{"formula": "YTiSi", "sg": "Pnma", "xc": "r2SCAN meta-GGA", "average volume per atom [Å^3/atom]": 20.6}
{"formula": "BaHfN2", "sg": "I-42d", "xc": "r2SCAN meta-GGA", "E_f [eV atom⁻¹]": -1.51}
{"formula": "Ta5W", "sg": "Cmmm", "xc": "r2SCAN meta-GGA", "elastic stiffness constant C11 [GPa]": 316, "elastic stiffness constant C12 [GPa]": 162, "elastic stiffness constant C13 [GPa]": 179, "elastic stiffness constant C22 [GPa]": 303, "elastic stiffness constant C23 [GPa]": 179, "elastic stiffness constant C33 [GPa]": 299}
{"formula": "Sc3RhPd2", "sg": "P4/mmm", "xc": "r2SCAN meta-GGA", "interband ε2 at 3 eV": 4.8, "interband ε2 at 5 eV": 13}